{"formula": "a-In–Ga–Zn–O with cation ratio In:Ga:Zn = 1:1:2", "case": "O atom (bonded to 2 In and 2 Zn; 2.97 Å from the defect) at an O vacancy holding one H (charge -1; as H on metal; the missing O was bonded to 1 In, 1 Ga and 2 Zn; nearest metals In at 1.7 Å, Zn at 2.1 Å, Zn at 2.2 Å, Ga at 2.6 Å and Ga at 3.5 Å)", "xc": "LAK on r²SCAN geometries", "remark": "such values missed their lab check; a learned potential made the glass; metals trap two of the electrons, and in HSE06 such forms are almost never as stable as charge +1", "¹⁷O C_Q [MHz]": 1.91}
{"formula": "SnO2 in non-crystalline form", "case": "reaction Sn-O + NH3 → Sn-NH2 + H-O of one molecule with one Sn-O bond, single reaction site picked for a low TS: breaking bond 2.01 Å, first shell of attacked Sn 6 O, first shell of leaving O 3 Sn, angles to the bond at leaving atom 132° and 138°", "xc": "r²SCAN on r²SCAN+rVV10 geometries", "remark": "not checked against measurements; a learned potential made the glass; other bonds change too; the search is unsure in glasses with a metal", "insertion energy of the intact molecule from the gas phase to a site beside the bond in the empty glass [eV]": -0.13}
{"formula": "In-Zn-O in the amorphous phase (In:Zn at. ratio 1:2)", "case": "O atom (bonded to 2 In and 2 Zn at 2.07 to 2.24 Å), quenched sample no. 3, free of defects", "xc": "r²SCAN with semicore states", "remark": "such values missed their lab check; a learned potential made the glass", "¹⁷O C_Q [MHz]": -1.81}
{"formula": "Ni substituted on the Co sublattice at the Si-terminated CoSi2(111) ‖ β-Si3N4(0001) coincidence interface", "case": "substitutional at the most loosely packed Co site, 0.49 nm² per solute, 4:1 supercell matching, rotation 0°, in-plane strain in Si3N4 of -1.2% and -1.2%", "xc": "DFT (r2SCAN)", "remark": "not checked against measurements; an idealized interface, with no sites tried inside the Si3N4; depends on the coverage, as the cell is narrow", "E_seg relative to a substitutional site in bulk CoSi2 (negative if bound) [eV]": -0.16}
{"formula": "a bilayer of H-MoSTe (Te-Mo-S from the bottom) on H-MoSTe (S-Mo-Te from the bottom) in AbA AcA stacking", "case": "sites lettered from the bottom, anions in capitals", "xc": "rev-vdW-DF2", "remark": "not checked against measurements; sensitive to the choice of valence shells", "ΔE relative to AbA BaB stacking [meV per unit cell]": 85.47, "distance from the top atomic plane of the lower layer to the bottom atomic plane of the upper layer [Å]": 4.141}
{"formula": "clean AlSb(110)", "case": "reaction AsH3(g) → AsH2* + H* (dissociative adsorption; AsH2 goes to the Al atom and H to the Sb atom) at two bonded surface atoms (bare Al and bare Sb), 1.61 nm² cell", "xc": "HSE06-D3(BJ)//r²SCAN+rVV10", "remark": "not checked against measurements", "adsorption energy prior to reaction, negative for binding [eV]": -1.00, "reaction energy relative to the separated reactants [eV]": -0.51, "reaction energy for the lowest-energy site found, from separated reactants to product [eV]": -0.95}
{"formula": "aqueous-phase In–As bond scission in the InAs cluster model In(OH)2(H2O)-AsH2 by CH3COOH", "case": "3 added explicit waters, c(etchant) = 1 mol/L, via initial addition of the new group to the metal", "xc": "LC-ωPBE-D3(BJ)/SMD//B3LYP-D4", "remark": "this method missed its lab check; the change with temperature is unreliable; the metal has fewer neighbors than in many solids, so may react far more easily than its film; the metal may hold too few waters; ωB97M-V's barriers on metals are below measured ones", "log10 of the Eyring rate constant per bond (s⁻¹) at 80 °C and 1 M etchant": 0.3}
{"formula": "a-In–Ga–Zn–O with cation ratio In:Ga:Zn = 3:1:1", "case": "O atom (bonded to 3 In; 3.28 Å from the defect) at an O vacancy (charge 0; the missing O was bonded to 2 In and 1 Ga; nearest metals In at 1.6 Å, Ga at 1.7 Å, In at 2.2 Å, In at 3.1 Å and Zn at 3.5 Å)", "xc": "DFT (r2SCAN)", "remark": "not checked against measurements; a learned potential made the glass; with the core hole its sign may differ", "initial-state chemical shift of the O 1s binding energy from its mean in the defect-free film [eV]": -0.39, "initial-state O 1s core-level binding energy shift relative to the same atom in the defect-free structure [eV]": -0.10}
{"formula": "single Si vacancy in the near-interface region of Al2O3 on (001)-oriented Si", "case": "0.4 Å into the Si from interface 2, the lower (001) face of Si against Al2O3, at a site bonded to 2 O + 2 Si, Fermi level at the VBM of Si, against Si", "xc": "hybrid DFT (HSE06)", "remark": "one site in one model; includes a wider rearrangement of the stack; not checked against measurements", "defect formation energy in charge state -2 [eV]": 4.56}
{"formula": "4H-silicon carbide", "sg": "P63mc", "case": "Ti-S pair (Ti_Si–S_C), 4H polytype, charge 0, spin 1, on the quasi-cubic site of C and the quasi-cubic site of Si, about C3v symmetry, nucleus: C with 3 Si at 1.81 to 1.83 Å and 1 Ti at 2.06 Å, 2.06 Å from the atom with the most spin, mean of 3 alike", "xc": "r²SCAN on HSE06 geometries", "remark": "in a test radical the isotropic part was over 25% off the all-electron value", "A_iso(¹³C) [MHz]": -4.93, "¹³C anisotropic hyperfine parameter b (A∥ = a + 2b) [MHz]": 1.41}
{"formula": "bare Rh(111)", "case": "reaction NH3 → NH2* + H* (dissociative adsorption), 0.99 nm² cell", "xc": "transition-state theory on RPBE//r²SCAN+rVV10", "remark": "r2SCAN+rVV10 missed its lab check on barriers; its electronic state is in doubt; r2SCAN+rVV10's magnetism here may be an artefact", "base-10 logarithm of the per-site rate (s⁻¹, per free site) of barrier crossing from the gas at 1 Torr and 300 °C": -5.6, "base-10 logarithm of the per-site rate (s⁻¹, per free site) of barrier crossing from the gas at 1 Torr and 400 °C": -4.4, "log10 of the rate constant in s⁻¹ from the adsorbed state at 100 °C": -6.2, "log10 of the rate constant in s⁻¹ from the adsorbed state at 200 °C": -2.3, "log10 of the rate constant in s⁻¹ from the adsorbed state at 300 °C": 0.3, "log10 of the rate constant in s⁻¹ from the adsorbed state at 400 °C": 2.1}
{"formula": "the aqueous cleavage of the Si-O bond of Si(OSiH3)3-OH (a cluster model of SiO2) by NH3", "case": "3 further explicit waters, etchant at 1 mol/L, associative path", "xc": "LC-ωPBE-D3(BJ)/SMD//B3LYP-D4", "remark": "this method missed its lab check; a structure keeps a stray imaginary mode", "Gibbs free energy of the third intermediate (adduct) relative to the separated reactants at 25 °C [kJ/mol]": 98.7}